DFT results

formula	space group	case	theory	remark	surface energy σ [J m-2]
Co-Cu compound CoCu$_2$	C2/m	(100)-oriented surface, 6.1 Å film	PBE	doubtful: it includes the strain energy of another functional's geometry	1.8